DFT results

α-germanium, substitutional Y dopant (YGe)
functional: r2SCAN meta-GGA
closest yttrium–germanium distance, charge state +1: 2.71 Å
Y displacement from the ideal lattice site, charge state +1: 1.18 Å
closest yttrium–germanium distance, charge state -1: 2.79 Å
Y displacement from the ideal lattice site, charge state -1: 1.14 Å